Task: estimate the hybrid DFT (HSE06) result for a complex of H at an interstitial site and substitutional P on the N site in GaN (charge 0, spin 1/2, about Cs symmetry, nucleus: Ga with 4 N at 1.91 to 1.96 Å, 4.21 Å from the atom with the most spin, mean of 2 alike) (remark: this charge is never the stable one; the isotropic part lacks core polarization).
Answer: isotropic ⁶⁹Ga hyperfine coupling a 34.3 MHz and axial ⁶⁹Ga hyperfine coupling b (A∥ = a + 2b) 2.29 MHz

Q: What does PBEsol on HSE06 geometries give for substitutional N on the O site in monoclinic Ga2O3 (charge 0, spin 1/2, on the O site with 3 Ga at a mean 1.87 Å, about Cs symmetry, nucleus: Ga with 5 O at 1.95 to 2.11 Å and 1 N at 1.96 Å, 1.96 Å from the atom with the most spin) (remark: the isotropic part lacks core polarization)?
A: The isotropic ⁶⁹Ga hyperfine coupling a is -103 MHz and the axial ⁶⁹Ga hyperfine coupling b (A∥ = a + 2b) is 1.72 MHz.

Task: estimate the PBEsol on HSE06 geometries result for a complex of a Ga vacancy defect and substitutional W on the In site in InGaZnO4 (No. 10) (Ga and Zn ordered in rows, charge +2, spin 1, on the In site with 6 O at a mean 2.19 Å, about C1 symmetry, nucleus: Ga with 5 O at 1.82 to 2.16 Å, 2.16 Å from the atom with the most spin) (remark: the isotropic part lacks core polarization).
Answer: isotropic ⁶⁹Ga hyperfine coupling a -29.0 MHz and axial ⁶⁹Ga hyperfine coupling b (A∥ = a + 2b) -0.46 MHz